Calculated properties

According to LDA, wurtzite GaN with 8.33% Ca and 8.33% Ti on the cation sublattice (fully relaxed, single Ga40Ca4Ti4N48 SQS) (remark: the same calculation in HSE06 missed its lab check) has a calculated VBM–CBM gap (counting any defect levels) of 1.72 eV.
At the r²SCAN + Boltzmann transport with a constant mean free path level, Mg3Au (space group P63/mmc) (relaxed using the r2SCAN functional) (remark: not checked against measurements) shows a transverse orbital magnetoresistance ratio averaged over three axes for field times mean free path of 100 T nm of 1.8 %, a transverse orbital magnetoresistance ratio averaged over three axes for field times mean free path of 1000 T nm of 38 %, a longitudinal Lorentz-force magnetoresistance Δρ/ρ_0 (three-axis mean, B × mean free path = 100 T nm) of 0.76 % and a longitudinal Lorentz-force magnetoresistance Δρ/ρ_0 (three-axis mean, B × mean free path = 1000 T nm) of 12 %.
According to binary-encounter-Bethe (BEB) theory on Hartree-Fock orbitals with an ωB97M-V threshold, gaseous InCl2(NH2) (name: amidodichloroindium) (remark: not checked against measurements) has a total ionization cross section at an incident electron energy of 12 eV of 0.196 Å², a total ionization cross section at an incident electron energy of 15 eV of 1.58 Å², a total ionization cross section at an incident electron energy of 20 eV of 4.42 Å², a total ionization cross section at an incident electron energy of 30 eV of 8.10 Å², a total ionization cross section at an incident electron energy of 50 eV of 11.4 Å² and a total ionization cross section at an incident electron energy of 70 eV of 12.1 Å².
At the r²SCAN with HSE06 band edges level, Zn on Zr's site in ZrO2 (space group P42/nmc) (remark: a further charge may be stable) shows a maximum stable charge state of 3 e and a q_min (lowest stable charge state) of -2 e.
According to rev-vdW-DF2//r²SCAN+rVV10, HF adsorbed on bare tetragonal SrTiO3(001), TiO2-ended (coverage 0.83 per nm², intact) (remark: not checked against measurements; the real surface's reconstruction is left out; at best metastable, as a reacted form is lower in r2SCAN+rVV10) has an electronic adsorption energy ΔE_ads, exothermic negative of -0.46 eV.
According to rev-vdW-DF2//r²SCAN+rVV10, the reaction [C5H4N]* + Mo(NtBu)2(NMe2)2 → NMe2* + [C5H4N]Mo(NtBu)2(NMe2)* (Mo(NtBu)2(NMe2)2 = bis(tert-butylimido)bis(dimethylamido)molybdenum) at a full inhibitor layer of pyridine (bound by pyridine → C5H4N* + ½ H2; 4.7 per nm²) on clean tungsten (110) surface (1.48 nm² supercell) (remark: not checked against measurements; from a constrained structure, not a true saddle) has an energy of the transition state with respect to the separated reactants of 5.02 eV and an activation energy E_a referenced to the adsorbed state of 5.64 eV.
According to transition-state theory on optB88-vdW//r²SCAN+rVV10, MoCl5 adsorbed on a full inhibitor layer of bis(dimethylamino)dimethylsilane (bound by SiMe2(NMe2)2 + H* → SiC4H12N* + C2H7N; 1.9 per nm²) on disordered RuO2 layer on Ru(0001), with 3.8 OH per nm² (a model of ruthenium's native oxide) (1.57 nm² cell, gas at 10 Pa) (remark: not checked against measurements; its electronic state is in doubt; one patch of a glass that a learned potential made; the adsorbed precursor is ionized, so this holds only at about one per cell; with estimated vibrations) has a log10(θ) at adsorption-desorption equilibrium for the intact molecule, 400 °C, reactions ignored of -6.0.
According to transition-state theory on optB88-vdW//r²SCAN+rVV10, MoO2Cl2 adsorbed on a full inhibitor layer of pyridine (bound by pyridine → pyridine*; 0.9 per nm²) on amorphous Al2O3 with 7.2 OH/nm² (1.11 nm² surface unit cell, gas-phase pressure of 10 Pa) (remark: not checked against measurements; one patch of a glass that a learned potential made; the slab has a lower form; with estimated vibrations) has a log10(θ) at adsorption-desorption equilibrium for the intact molecule, 400 °C, reactions ignored of -1.3.
At the RPBE level, the hcp Ru(0001) / C11b WSi2(110) junction (listed bottom to top, 3:1 surface-cell match, strain ≤ 2%, close-packed rows parallel) (remark: the same calculation in r2SCAN missed its lab check; an idealized interface) shows a W_a for WSi2 over Ru of 4.27 J/m^2.
According to optB88-vdW//rev-vdW-DF2, the decomposition of surface-bound SiCl3 to surface-bound SiCl2 and chlorine adatom on Mo(110) (remark: not checked against measurements) has a Δ_rE for separately adsorbed species of -0.87 eV.
According to r²SCAN, interstitial Al in amorphous TiSi2O6 (q = +3, E_F = E_g/2 above the VBM, average of the lowest-energy sites of all cells) (remark: not checked against measurements; a learned potential made the glass) has a solution energy relative to bulk Al of -3.10 eV and a dissolution energy with respect to a free Al atom of -6.69 eV.
At the DD-r²SCAN level, a vacancy of Si next to interstitial Cl in diamond cubic Si (space group Fd-3m) (in its lowest form at each charge) shows a charge-state +2 relaxation volume, Fermi level pinned to the valence band edge of 11.2 Å^3, a relaxation volume in charge state +2 with the Fermi level at the conduction band minimum of 5.8 Å^3, a lower bound over defect orientations of the formation energy change per unit tensile biaxial strain in the (001) plane, charge +2, Fermi level at VBM of -102 meV/%, a (dE_f/dε_∥)_max over orientations, (001) biaxial strain, tension positive, q = +2, E_F = E_VBM of -59 meV/%, a strain derivative of the defect formation energy for uniaxial stress along [110] (tensile strain positive), charge state +2, E_F at the VBM, minimum over defect orientations of -48 meV/% and a maximum strain derivative of the defect formation energy over orientations, uniaxial tension along [110], charge state +2, Fermi level at the VBM of -9 meV/%.
According to r²SCAN+rVV10, lone sodium adatom on suspended monolayer 1H-MoS2 with a molybdenum monovacancy (at the energy maximum along the penetration reaction coordinate) has an out-of-plane distance from the centre plane of the sheet of 1.68 Å, a q_Bader(Na) of 0.83 e, a Hirshfeld atomic spin moment, Na of 0.00 Bohr magnetons, a total magnetic moment of 1 Bohr magnetons, a r_min(Na–S) of 2.41 Å and a deformation energy of the sheet of 1.21 eV.
At the LC-ωPBE-D3(BJ)/SMD//B3LYP-D4 with no outer waters level, the aqueous conversion of [Ge(H2PO4)2(OH)2(H2O)] (trigonal bipyramidal, singlet, ligand bound by 2 phosphoryl O, protonated at phosphoryl O ×4) to [Ge(H2PO4)2(OH)2] (tetrahedral, singlet, ligand bound by 2 phosphoryl O, protonated at phosphoryl O ×4) (balanced by liquid water; ligand, in any protonation state: phosphate) (remark: not checked against measurements) shows a ΔG⦵ at 25 °C of -11.7 kJ mol⁻¹.
At the LAK on r²SCAN geometries level, an In atom (neighbours O at 2.06, 2.07, 2.09, 2.15 and 2.19 Å; nearest metal In at 3.08 Å; 4.14 Å from the defect) at an O vacancy holding one H (charge 0; as H on metal; the missing O was bonded to 1 In, 1 Ga and 1 Zn; nearest metals Zn at 2.0 Å, Ga at 2.2 Å, In at 2.2 Å, Ga at 3.0 Å and Zn at 3.5 Å) in amorphous phase of In-Ga-Zn-O with 2:1:1 cation stoichiometry (remark: a learned potential made the glass; the structure isn't a minimum in HSE06; it may ionize in a larger cell; this form is never the stable one in HSE06) shows an atomic s spin population ρ_s in the PAW sphere of 0.003 electrons, a p contribution to the atom's net spin in its projector augmented-wave (PAW) sphere of 0.002 electrons and a d component of the site-projected spin magnetisation (PAW sphere) of 0.001 electrons.
At the HSE level, interstitial F in amorphous In-Ga-Zn oxide (In:Ga:Zn = 2:2:1) (at a site where it rests at charge -1 as a fluoride ion, with F bonded to Zn at 2.01 Å, In at 2.24 Å, In at 2.27 Å, Fermi level at the conduction band minimum, against ½F2) (remark: a learned potential made the glass; not checked against measurements; one site in one model) shows an energy of formation for charge state -1 of -3.78 eV.
At the ωB97M-V//ωB97X-D3(BJ) level, gaseous IrF2Cl2 (name: dichlorodifluoroiridium) (remark: not checked against measurements) shows a vertical electron affinity of 4.44 eV, an adiabatic electron affinity of 4.64 eV and an anion VDE of 4.84 eV.
According to LDA on r²SCAN+rVV10 geometries, a free-standing (011) film of 8 cation layers cut from polar orthorhombic (Pca21) Hf0.5Zr0.5O2 (polar axis c, Hf and Zr in alternate planes, 1×2 cell, with 1 × (OH⁻ added on the positive face and H⁺ added on the negative face) per 75 Å² cell) (remark: not checked against measurements; includes the effect of the field from its faces' net charge; rough, as the bare film leaves this phase) has a reaction energy relative to the bare film per pair of charges added to the surfaces, with uptake of H2O (negative if favorable) of 0.274 eV.
At the ωB97M-V/SMD//B3LYP-D4 level, water attack on cluster-modeled Y2O3 (Y(OH)F(H2O)-OY(OH)2(H2O)) with Y-O bond rupture in aqueous solution (extra explicit H2O: 3, medium: pure water, reaction: hydrolysis) (remark: this method missed its lab check; includes the metal's uptake of water; the metal may hold too few waters; forms with a further bridge, which can be much lower, were left out) shows a Gibbs free energy of the reactant complex relative to the separated reactants at 25 °C of -77.2 kJ mol⁻¹, a Gibbs energy of the activated complex for yttrium–oxygen bond rupture minus that of the isolated reactants at 25 °C of -29.1 kJ mol⁻¹ and a relative free energy of the product complex (PC) at 25 °C, with the sum of the isolated reactants set to zero of -43.8 kJ mol⁻¹.
According to GGA-PBEsol, anatase TiO2 with 2 Ti replaced by Ce in a supercell of 8 formula units (one quasi-random arrangement, no external stress, P-1 space group, axes of the anatase parent cell with a ≤ b, single-domain fixed-cell response at 0 K) (remark: the same calculation in r2SCAN+rVV10 missed its lab check; the anatase cell is partly reconstructed) has a smallest principal value of the zero-frequency dielectric tensor of 30.1, a middle eigenvalue of the static dielectric tensor of 33.5 and a largest principal zero-frequency dielectric constant of 91.3.
At the harmonic transition-state theory on r²SCAN+rVV10//rev-vdW-DF2 level, the elementary step RuO(C6H6)* + * → RuO* + C6H6* on Ru(0001) (remark: the same calculation in rev-vdW-DF2 missed its lab check on barriers) shows a log₁₀ of the forward rate constant k_f (s⁻¹) at 200 °C of 9.9, a log₁₀ of the forward rate constant k_f (s⁻¹) at 300 °C of 10.4, a log₁₀ of the forward rate constant k_f (s⁻¹) at 400 °C of 10.8 and a lg(k_rev/s⁻¹) at 300 °C, site-normalised, unit coverages of 6.0.
According to scalar-relativistic r²SCAN, the Na + Al system (two neutral atoms in free space) (sign convention: + for a positive Al end, state: lowest found) has a dipole moment at a separation of 2.4 Å of -4.11 D and a dipole moment at a separation of 2.6 Å of -4.49 D.
According to r²SCAN on r²SCAN+rVV10 geometries, an unsupported 8-cation-layer HfO2 (001) slab cleaved from the tetragonal P42/nmc phase (orientation given for a 3.6 × 3.6 × 5.2 Å bulk cell, each surface carrying 2 adsorbed H2O per 25 Å²) (remark: the same calculation in r2SCAN+rVV10 missed its lab check; it may have no barrier to the lower form; only metastable) has a surface energy γ (mean of both faces, relative to the crystal and free H2O at 0 K) of 0.17 J/m^2 and a ΔE_ads per H2O vs. the bare slab (exothermic if negative) of -1.046 eV.
At the r²SCAN+rVV10 level, a rutile cell of 8 TiO2 formula units in which 1 Al and 1 Ta occupy Ti sites (lowest-energy configuration found, (110) film epitaxially strained to MoO2, space group Cm) (remark: not checked against measurements; for one orientation of the dopants) shows an average distance from Ti to its bonded neighbors of 1.921 Å, a shortest Ti bond length of 1.813 Å, an effective coordination number (ECN) of titanium of 5.5, a maximum titanium offset with respect to its site in the ideal structure of 0.26 Å, an average distance from Al to its bonded neighbors of 1.864 Å and a shortest Al bond length of 1.851 Å.